Within HSE06@PBE, the (11-20) surface plane of CaSrF4 (R-3m, no. 166) (thickness t = 7.9 Å) is found to have an ionization potential of 8.46 eV.
The (110) surface plane of zinc blende gallium monophosphide (thickness t = 5.8 Å) was studied in revPBE, where its ionization potential equals 5.38 eV. When it is measured, the ionisation energy is 5.98 eV (single crystal, (110) face, 1x1 surface).
The (010) surface plane of CaPbF4 (P21/m, no. 11) (thickness t = 7.5 Å) was studied in PBEsol, where its ionization potential equals 6.66 eV.
A freestanding sheet of In2TeSe (R3m, no. 160) (layer count 2) was studied in PBE+D3(BJ), where its ionization potential equals 5.46 eV.